Computed values

Compound & Symmetry & Method & Result \\
\hline
LiCuIn2Te4 & I-4 & Boltzmann equation in r2SCAN+rVV10 & Wigner coherence term as a fraction of the total lattice thermal conductivity at room temperature (r2SCAN, Boltzmann transport) 0.99 %; anisotropy factor κ_lat(max)/κ_lat(min) at room temperature from the BTE with the r2SCAN meta-GGA 1.00; κ_lat along the lowest-conductivity axis (T = 300 K, BTE, r²SCAN) 5.45 W m⁻¹ K⁻¹; average frequency-normalised phonon broadening at room temperature from r2SCAN including dispersion interactions 1.6 %; κ_l,avg (300 K, phonon BTE, r2SCAN) 5.46 W m⁻¹ K⁻¹ \\
CaAl2P2 & P63/mmc & Boltzmann equation in r2SCAN & Wigner coherence term as a fraction of the total lattice thermal conductivity at room temperature (r2SCAN, Boltzmann transport) 1.38 %; anisotropy factor κ_lat(max)/κ_lat(min) at room temperature from the BTE with the r2SCAN meta-GGA 1.55; κ_lat along the lowest-conductivity axis (T = 300 K, BTE, r²SCAN) 11.94 W m⁻¹ K⁻¹; mean ratio of phonon line width to phonon frequency at room temperature (DFT-BTE, r2SCAN) 0.65 %; κ_l,avg (300 K, phonon BTE, r2SCAN) 16.30 W m⁻¹ K⁻¹; average lattice thermal conductivity at room temperature for a grain size of 20 nm (r2SCAN) 5.83 W m⁻¹ K⁻¹ \\
ordered In0.5GaAl0.5O3 & C2/c & Boltzmann equation in r2SCAN & Wigner coherence term as a fraction of the total lattice thermal conductivity at room temperature (r2SCAN, Boltzmann transport) 2.68 %; anisotropy factor κ_lat(max)/κ_lat(min) at room temperature from the BTE with the r2SCAN meta-GGA 1.62; κ_lat along the lowest-conductivity axis (T = 300 K, r²SCAN) 10.4 W m⁻¹ K⁻¹; mean ratio of phonon line width to phonon frequency at room temperature (DFT-BTE, r2SCAN) 1.17 %; κ_l,avg (300 K, phonon BTE, r2SCAN) 13.18 W m⁻¹ K⁻¹ \\
CaZn2O3 & Cmc2_1 & Boltzmann equation in r2SCAN & Wigner coherence term as a fraction of the total lattice thermal conductivity at room temperature (r2SCAN, Boltzmann transport) 4.11 %; anisotropy factor κ_lat(max)/κ_lat(min) at room temperature from the BTE with the r2SCAN meta-GGA 1.48; κ_lat along the lowest-conductivity axis (T = 300 K, BTE, r²SCAN) 7.25 W m⁻¹ K⁻¹; mean ratio of phonon line width to phonon frequency at room temperature (DFT-BTE, r2SCAN) 2.09 %; r2SCAN direction-averaged lattice thermal conductivity κ_L at room temperature 8.86 W m⁻¹ K⁻¹ \\
BiGaTeO6 & P312 & Boltzmann equation in r2SCAN & Wigner coherence term as a fraction of the total lattice thermal conductivity at room temperature (r2SCAN, Boltzmann transport) 4.45 %; anisotropy factor κ_lat(max)/κ_lat(min) at room temperature from the BTE with the r2SCAN meta-GGA 1.28; κ_lat along the lowest-conductivity axis (T = 300 K, BTE, r²SCAN) 4.72 W m⁻¹ K⁻¹; mean ratio of phonon line width to phonon frequency at room temperature (DFT-BTE, r2SCAN) 1.64 %; r2SCAN direction-averaged lattice thermal conductivity κ_L at room temperature 5.59 W m⁻¹ K⁻¹ \\
olivine-type Mg2GeS4 & - & Boltzmann equation in r2SCAN+rVV10 & Wigner coherence term as a fraction of the total lattice thermal conductivity at room temperature (r2SCAN, Boltzmann transport) 7.24 %; anisotropy factor κ_lat(max)/κ_lat(min) at room temperature from the BTE with the r2SCAN meta-GGA 1.84; κ_lat along the lowest-conductivity axis (T = 300 K, BTE, r²SCAN) 3.41 W m⁻¹ K⁻¹; mean ratio of phonon line width to phonon frequency at room temperature (DFT-BTE, r2SCAN) 1.59 %; average lattice thermal conductivity at room temperature (r2SCAN+rVV10) 4.8 W m⁻¹ K⁻¹ \\
ordered MgTe0.75Se0.25 & P-4m2 & Boltzmann equation in r2SCAN+rVV10 & Wigner coherence term as a fraction of the total lattice thermal conductivity at room temperature (r2SCAN, Boltzmann transport) 0.72 %; anisotropy factor κ_lat(max)/κ_lat(min) at room temperature from the BTE with the r2SCAN meta-GGA 1.24; lowest directional κ_L at room temperature (r2SCAN+vdW) 8.70 W m⁻¹ K⁻¹; mean ratio of phonon line width to phonon frequency at room temperature (DFT-BTE, r2SCAN) 0.78 %; κ_l,avg (300 K, phonon BTE, r2SCAN) 10.09 W m⁻¹ K⁻¹ \\
1T-ZrSe2 & P-3m1 & Boltzmann equation in r2SCAN+rVV10 & Wigner coherence term as a fraction of the total lattice thermal conductivity at room temperature (r2SCAN, Boltzmann transport) 1.00 %; anisotropy factor κ_lat(max)/κ_lat(min) at room temperature from the BTE with the r2SCAN meta-GGA 4.97; κ_lat along the lowest-conductivity axis (T = 300 K, BTE, r²SCAN) 2.22 W m⁻¹ K⁻¹; mean ratio of phonon line width to phonon frequency at room temperature (DFT-BTE, r2SCAN) 1.80 %; average lattice thermal conductivity at room temperature (r2SCAN+rVV10) 8.1 W m⁻¹ K⁻¹ \\
KAlTe2 & I4/mcm & Boltzmann equation in r2SCAN+rVV10 & Wigner coherence term as a fraction of the total lattice thermal conductivity at room temperature (r2SCAN, Boltzmann transport) 2.69 %; anisotropy factor κ_lat(max)/κ_lat(min) at room temperature from the BTE with the r2SCAN meta-GGA 3.93; κ_lat along the lowest-conductivity axis (T = 300 K, BTE, r²SCAN) 1.21 W m⁻¹ K⁻¹; mean ratio of phonon line width to phonon frequency at room temperature (DFT-BTE, r2SCAN) 1.55 %; average lattice thermal conductivity at room temperature (r2SCAN+rVV10) 2.4 W m⁻¹ K⁻¹ \\
ordered Mg0.5Cd0.5SiP2 & I-4 & Boltzmann equation in r2SCAN & Wigner coherence term as a fraction of the total lattice thermal conductivity at room temperature (r2SCAN, Boltzmann transport) 0.76 %; anisotropy factor κ_lat(max)/κ_lat(min) at room temperature from the BTE with the r2SCAN meta-GGA 1.10; κ_lat along the lowest-conductivity axis (T = 300 K, BTE, r²SCAN) 12.63 W m⁻¹ K⁻¹; mean ratio of phonon line width to phonon frequency at room temperature (DFT-BTE, r2SCAN) 0.74 %; r2SCAN direction-averaged lattice thermal conductivity κ_L at room temperature 13.5 W m⁻¹ K⁻¹ \\
Li2Cd2O3 & C2/m & Boltzmann equation in r2SCAN & Wigner coherence term as a fraction of the total lattice thermal conductivity at room temperature (r2SCAN, Boltzmann transport) 7.15 %; anisotropy factor κ_lat(max)/κ_lat(min) at room temperature from the BTE with the r2SCAN meta-GGA 1.93; κ_lat along the lowest-conductivity axis (T = 300 K, BTE, r²SCAN) 3.46 W m⁻¹ K⁻¹; mode-averaged phonon linewidth normalized by frequency at room temperature with the r2SCAN meta-GGA 4.3 %; r2SCAN direction-averaged lattice thermal conductivity κ_L at room temperature 5.58 W m⁻¹ K⁻¹ \\
Mg2Ge2SbP3 & C2 & Boltzmann equation in r2SCAN & Wigner coherence term as a fraction of the total lattice thermal conductivity at room temperature (r2SCAN, Boltzmann transport) 0.71 %; anisotropy factor κ_lat(max)/κ_lat(min) at room temperature from the BTE with the r2SCAN meta-GGA 1.20; κ_lat along the lowest-conductivity axis (T = 300 K, BTE, r²SCAN) 10.55 W m⁻¹ K⁻¹; mean ratio of phonon line width to phonon frequency at room temperature (DFT-BTE, r2SCAN) 0.87 %; κ_l,avg (300 K, phonon BTE, r2SCAN) 11.60 W m⁻¹ K⁻¹; average lattice thermal conductivity at room temperature for a grain size of 20 nm (r2SCAN) 2.59 W m⁻¹ K⁻¹ \\
Zn3TeS2 & Fdd2 & Boltzmann equation in r2SCAN+rVV10 & Wigner coherence term as a fraction of the total lattice thermal conductivity at room temperature (r2SCAN, Boltzmann transport) 2.15 %; mean ratio of phonon line width to phonon frequency at room temperature (DFT-BTE, r2SCAN) 1.50 %; κ_l,avg (300 K, phonon BTE, r2SCAN) 10.93 W m⁻¹ K⁻¹ \\
Sr3B2S6 & C2/c & Boltzmann equation in r2SCAN & Wigner coherence term as a fraction of the total lattice thermal conductivity at room temperature (r2SCAN, Boltzmann transport) 14.81 %; anisotropy factor κ_lat(max)/κ_lat(min) at room temperature from the BTE with the r2SCAN meta-GGA 1.47; κ_lat along the lowest-conductivity axis (T = 300 K, BTE, r²SCAN) 1.35 W m⁻¹ K⁻¹; mean ratio of phonon line width to phonon frequency at room temperature (DFT-BTE, r2SCAN) 2.40 %; r2SCAN direction-averaged lattice thermal conductivity κ_L at room temperature 1.63 W m⁻¹ K⁻¹ \\
perovskite lanthanum scandium oxide & - & Boltzmann equation in r2SCAN & Wigner coherence term as a fraction of the total lattice thermal conductivity at room temperature (r2SCAN, Boltzmann transport) 8.54 %; anisotropy factor κ_lat(max)/κ_lat(min) at room temperature from the BTE with the r2SCAN meta-GGA 1.17; κ_lat along the lowest-conductivity axis (T = 300 K, r²SCAN) 4.71 W m⁻¹ K⁻¹; mean ratio of phonon line width to phonon frequency at room temperature (DFT-BTE, r2SCAN) 2.64 %; κ_l,avg (300 K, phonon BTE, r2SCAN) 5.13 W m⁻¹ K⁻¹ \\
CuZn2GaTe4 & I-42m & Boltzmann equation in r2SCAN & Wigner coherence term as a fraction of the total lattice thermal conductivity at room temperature (r2SCAN, Boltzmann transport) 1.07 %; anisotropy factor κ_lat(max)/κ_lat(min) at room temperature from the BTE with the r2SCAN meta-GGA 1.01; κ_lat along the lowest-conductivity axis (T = 300 K, BTE, r²SCAN) 12.13 W m⁻¹ K⁻¹; mean ratio of phonon line width to phonon frequency at room temperature (DFT-BTE, r2SCAN) 1.00 %; r2SCAN direction-averaged lattice thermal conductivity κ_L at room temperature 12.2 W m⁻¹ K⁻¹ \\
MnAs2Se4 & C2/m & Boltzmann equation in r2SCAN+rVV10 & Wigner coherence term as a fraction of the total lattice thermal conductivity at room temperature (r2SCAN, Boltzmann transport) 15.00 %; mean ratio of phonon line width to phonon frequency at room temperature (DFT-BTE, r2SCAN) 4.00 % \\
MgCd2Se3 & Imm2 & Boltzmann equation in r2SCAN & Wigner coherence term as a fraction of the total lattice thermal conductivity at room temperature (r2SCAN, Boltzmann transport) 1.51 %; anisotropy factor κ_lat(max)/κ_lat(min) at room temperature from the BTE with the r2SCAN meta-GGA 1.29; κ_lat along the lowest-conductivity axis (T = 300 K, BTE, r²SCAN) 4.74 W m⁻¹ K⁻¹; mean ratio of phonon line width to phonon frequency at room temperature (DFT-BTE, r2SCAN) 1.57 %; κ_l,avg (300 K, phonon BTE, r2SCAN) 5.50 W m⁻¹ K⁻¹; average lattice thermal conductivity at room temperature for a grain size of 20 nm (r2SCAN) 1.44 W m⁻¹ K⁻¹ \\
lithium metavanadate (LiVO3) & P2_1/c & Boltzmann equation in r2SCAN & Wigner coherence term as a fraction of the total lattice thermal conductivity at room temperature (r2SCAN, Boltzmann transport) 42.26 %; anisotropy factor κ_lat(max)/κ_lat(min) at room temperature from the BTE with the r2SCAN meta-GGA 1.97; κ_lat along the lowest-conductivity axis (T = 300 K, BTE, r²SCAN) 1.17 W m⁻¹ K⁻¹; mean ratio of phonon line width to phonon frequency at room temperature (DFT-BTE, r2SCAN) 7.57 %; r2SCAN direction-averaged lattice thermal conductivity κ_L at room temperature 1.62 W m⁻¹ K⁻¹ \\
ZnAlAsS & R3m & Boltzmann equation in r2SCAN+rVV10 & Wigner coherence term as a fraction of the total lattice thermal conductivity at room temperature (r2SCAN, Boltzmann transport) 0.47 %; anisotropy factor κ_lat(max)/κ_lat(min) at room temperature from the BTE with the r2SCAN meta-GGA 1.07; κ_lat along the lowest-conductivity axis (T = 300 K, BTE, r²SCAN) 18.41 W m⁻¹ K⁻¹; mean ratio of phonon line width to phonon frequency at room temperature (DFT-BTE, r2SCAN) 0.98 %; average lattice thermal conductivity at room temperature (r2SCAN+rVV10) 19.25 W m⁻¹ K⁻¹ \\
MgSn(BO3)2 & R-3 & Boltzmann equation in r2SCAN+rVV10 & Wigner coherence term as a fraction of the total lattice thermal conductivity at room temperature (r2SCAN, Boltzmann transport) 1.39 %; anisotropy factor κ_lat(max)/κ_lat(min) at room temperature from the BTE with the r2SCAN meta-GGA 1.42; κ_lat along the lowest-conductivity axis (T = 300 K, BTE, r²SCAN) 13.58 W m⁻¹ K⁻¹; mean ratio of phonon line width to phonon frequency at room temperature (DFT-BTE, r2SCAN) 0.73 %; κ_l,avg (300 K, phonon BTE, r2SCAN) 17.37 W m⁻¹ K⁻¹ \\
ScIn3S6 & R3 & Boltzmann equation in r2SCAN & Wigner coherence term as a fraction of the total lattice thermal conductivity at room temperature (r2SCAN, Boltzmann transport) 8.82 %; anisotropy factor κ_lat(max)/κ_lat(min) at room temperature from the BTE with the r2SCAN meta-GGA 1.19; κ_lat along the lowest-conductivity axis (T = 300 K, BTE, r²SCAN) 2.60 W m⁻¹ K⁻¹; mode-averaged phonon linewidth normalized by frequency at room temperature with the r2SCAN meta-GGA 3.0 %; κ_l,avg (300 K, phonon BTE, r2SCAN) 2.77 W m⁻¹ K⁻¹ \\
high-temperature lanthanum orthoborate & - & Boltzmann equation in r2SCAN & Wigner coherence term as a fraction of the total lattice thermal conductivity at room temperature (r2SCAN, Boltzmann transport) 14.67 %; anisotropy factor κ_lat(max)/κ_lat(min) at room temperature from the BTE with the r2SCAN meta-GGA 1.80; κ_lat along the lowest-conductivity axis (T = 300 K, BTE, r²SCAN) 1.75 W m⁻¹ K⁻¹; mean ratio of phonon line width to phonon frequency at room temperature (DFT-BTE, r2SCAN) 5.68 %; r2SCAN direction-averaged lattice thermal conductivity κ_L at room temperature 2.48 W m⁻¹ K⁻¹ \\
In5As3S3 & Pmm2 & Boltzmann equation in r2SCAN & Wigner coherence term as a fraction of the total lattice thermal conductivity at room temperature (r2SCAN, Boltzmann transport) 1.60 %; mean ratio of phonon line width to phonon frequency at room temperature (DFT-BTE, r2SCAN) 1.79 %; r2SCAN direction-averaged lattice thermal conductivity κ_L at room temperature 4.96 W m⁻¹ K⁻¹ \\